Calculated properties

cubic yttrium oxide in Ia3̄, Mn atom occupying an Y lattice site, q = +1, S = 3/2, 6-fold coordinated Y site with a mean O–Y distance of 2.28 Å, approximate S₆ symmetry | HSE06 | net spin on all the Mn atoms 3.19 electrons | net spin on all the O atoms -0.20 electrons | net spin on all the Y atoms 0.01 electrons